{"formula": "beta-gallia", "sg": "C2/m, monoclinic", "case": "iron-hydrogen pair (Fe_{Ga}–H_{i}), charge +1, spin 5/2, on the Ga site with 6 O at a mean 2.00 Å, about Cs symmetry, nucleus: Ga with 6 O at 1.93 to 2.08 Å, 3.06 Å from the atom with the most spin, mean of 2 alike", "xc": "PBEsol on HSE06 geometries", "⁶⁹Ga quadrupolar coupling constant C_Q [MHz]": 8.65, "net unpaired spin inside the atomic Voronoi polyhedron [electrons]": 0.006}
{"formula": "wurtzite GaN", "sg": "P63mc", "case": "Fe on Ga's site, charge 0, spin 5/2, about C3v symmetry, nucleus: Ga with 4 N at 1.95 to 1.96 Å, 5.18 Å from the atom with the most spin", "xc": "DFT-HSE06", "⁶⁹Ga quadrupolar coupling constant C_Q [MHz]": 2.19, "asymmetry parameter η": 0.00, "net unpaired spin inside the atomic Voronoi polyhedron [electrons]": 0.000}
{"formula": "InGaZnO4", "sg": "P2/m", "case": "Mg on Zn's site next to interstitial F, Ga and Zn ordered in rows, charge 0, spin 1/2, about C1 symmetry, nucleus: Ga with 4 O at 1.81 to 1.86 Å, 1.81 Å from the atom with the most spin", "xc": "PBEsol on HSE06 geometries", "remark": "a lower, rearranged state exists", "⁶⁹Ga quadrupolar coupling constant C_Q [MHz]": -11.3, "net unpaired spin inside the atomic Voronoi polyhedron [electrons]": -0.005}
{"formula": "quartz (silicon(IV) oxide)", "sg": "P3_221, trigonal", "case": "gallium-nitrogen pair (Ga_{Si}–N_{O}), charge -1, spin 1/2, about C1 symmetry, nucleus: Ga with 3 O at 1.81 Å and 1 N at 1.87 Å, part of the defect, 1.87 Å from the atom with the most spin", "xc": "r2SCAN on HSE06 geometries", "⁶⁹Ga quadrupolar coupling constant C_Q [MHz]": -14.6, "net unpaired spin inside the atomic Voronoi polyhedron [electrons]": 0.000}